Calculated properties

compound; system; functional; remark; result
amorphous In-Ga oxide (In:Ga = 1:1); "O atom (bonded to 2 In and 1 Ga; 4.00 Å from the defect) at interstitial H (charge -1; as a hydroxyl; nearest metals In at 2.5 Å, In at 2.5 Å, In at 2.6 Å, In at 2.8 Å and Ga at 3.0 Å)"; HSE06 on r²SCAN geometries; "such values missed their lab check; a learned potential made the glass; metals trap two of the electrons, and in HSE06 such forms are almost never as stable as charge +1; includes a lasting rearrangement of the glass"; nuclear quadrupole coupling constant C_Q of ¹⁷O 6.03 MHz
hydroxylated (111) surface of bixbyite-type In2O3 with a bridging OH coverage of 3.4 nm⁻²; "O atom (in C2H6InO3; bonded to C and O) of the adsorbed product of the step O-InMe2* + O3 → O-InMe(CH2-OOOH)* (earlier: InMe3 binds at O-H and loses Me as CH4), coverage 0.56 per nm²"; r²SCAN ΔSCF on r²SCAN+rVV10 geometries; "its lab check passed, but had no case like this; the product may have lower forms"; O 1s XPS shift due to initial-state effects, measured from the substrate's own peak 3.21 eV